Simulation summary

gaseous GaCl(OMe)⁺, singlet, cation of: chloro(methoxo)gallium by ωB97X-D3(BJ) -> Ga-Cl distance 2.022 Å, Ga-O distance 1.686 Å, Cl-Ga-O angle 173 degrees
gas-phase formation of Ga(C2H5)2Cl and Al(C2H5)Cl2 from Ga(C2H5)3 and AlCl3 via ligand exchange by ωB97X-D3(BJ) -> Ga-Cl distance (new bond in the first product) 2.17 Å, Ga-Cl Mayer bond order (new bond in the first product) 1.03, Hirshfeld charge on the Ga in the first product 0.51 e, Al-C distance (new bond in the second product) 1.93 Å, Al-C Mayer bond order (new bond in the second product) 1.09, Hirshfeld charge on the Al in the second product 0.55 e
gaseous GaCl(NMe2)2, name: chlorobis(dimethylamido)gallium by ωB97X-D3(BJ) -> Ga-Cl distance 2.150 Å, Ga-N distance (center to ligand) 1.808 Å, Cl-Ga-N angle 116 degrees, N-Ga-N angle 128 degrees
gaseous [GaCl2(SH)]2 by PBE0-D3(BJ) -> Ga-Cl distance (centre to ligand) 2.130 Å, Ga-S distance (centre to ligand) 2.364 Å, intrinsic atomic orbital charge on the central Ga 0.65 e, Bader charge on the central Ga 1.53 e, distance between the two central atoms 3.167 Å
gaseous GaCl(NEtMe)⁻, singlet, anion of: chloro(ethylmethylamido)gallium by ωB97X-D3(BJ) -> Ga-Cl distance 2.410 Å, Ga-N distance 1.937 Å, Cl-Ga-N angle 96 degrees
gaseous GaCl3(NH2Me) by PBE0-D3(BJ) -> Ga-Cl distance (centre to ligand) 2.149 Å, Ga-N distance (centre to ligand) 2.046 Å, intrinsic atomic orbital charge on the central Ga 0.78 e, Bader charge on the central Ga 1.67 e
gaseous GaCl2(OPh)⁻, doublet, anion of: dichloro(phenoxo)gallium by ωB97X-D3(BJ) -> Ga-Cl distance (center to ligand) 2.252 Å, Ga-O distance 1.879 Å, Cl-Ga-Cl angle 108 degrees, Cl-Ga-O angle 107 degrees
gaseous GaCl2(NC4H8)⁻, doublet, anion of: dichloro(pyrrolidino)gallium by ωB97X-D3(BJ) -> Ga-Cl distance (center to ligand) 2.273 Å, Ga-N distance 1.898 Å, Cl-Ga-Cl angle 109 degrees, Cl-Ga-N angle 105 degrees
gaseous GaCl2(OiPr)⁺, doublet, cation of: dichloro(isopropoxo)gallium by ωB97X-D3(BJ) (remark: the ion is at best metastable) -> Ga-Cl distance (center to ligand) 2.063 Å, Ga-O distance 1.928 Å, Cl-Ga-Cl angle 141 degrees, smallest Cl-Ga-O angle 109 degrees, largest Cl-Ga-O angle 110 degrees
gaseous GaClI, name: chloroiodogallium by ωB97X-D3(BJ) -> Ga-Cl distance 2.157 Å, Ga-I distance 2.489 Å, Cl-Ga-I angle 119 degrees